Compound	Case	Theory	Remark	Result
Ni(H2O2)(O2)(H2O)4⁺ (aq)	octahedral, quartet, ligand bound by 1 O and 1 OH, protonated at O and coordinated O; ligand, in any protonation state: peroxide	ωB97M-V/SMD//B3LYP-D4 with no outer waters	a ligand is largely a radical, so the oxidation state is only formal	HOMO energy -9.028 eV; LUMO energy (may be a diffuse state) -0.046 eV; continuum solvation energy -388.4 kJ/mol; dipole moment (about the center of mass) 15.34 D
aqueous [Pt(C5H7O2)(OH)3(H2O)2] complex	octahedral, singlet, ligand bound by 1 C; ligand, in any protonation state: acetylacetonate	ωB97M-V/SMD//B3LYP-D4 with no outer waters	-	HOMO energy -9.536 eV; LUMO energy (may be a diffuse state) -0.232 eV; continuum solvation energy -154.1 kJ/mol; dipole moment 4.47 D
Zr(C4H4O6)(OH)(H2O)4⁺ (aq)	distorted pentagonal bipyramidal, singlet, ligand bound by 1 alcohol O and 1 carboxyl O, protonated at alcohol O and carboxyl O; ligand, in any protonation state: L-tartrate	ωB97M-V/SMD//B3LYP-D4 with no outer waters	-	HOMO energy -10.006 eV; LUMO energy (may be a diffuse state) 0.469 eV; continuum solvation energy -493.9 kJ/mol; dipole moment (about the center of mass) 25.11 D
aqueous [Pb(C2H3O2)(OH)(H2O)] complex	roughly seesaw, singlet, ligand bound by 2 carboxyl O; ligand, in any protonation state: acetate	ωB97M-V/SMD//B3LYP-D4 with no outer waters	-	HOMO energy -9.700 eV; LUMO energy (may be a diffuse state) 0.766 eV; continuum solvation energy -122.8 kJ/mol; dipole moment 6.19 D